## cleavage of the Si–O bond by aqueous H2PO4⁻ in the SiF3-OSiH3 cluster model of SiO2, 3 further explicit waters, etchant at 1 mol/L, associative path
ωB97M-V/SMD//B3LYP-D4 results
remark: this method missed its lab check; no saddle was found, so a constrained structure stands in for it
relative Gibbs energy of TS1 (Si-O formation, 25 °C, separated reactants taken as zero): 23.3 kJ/mol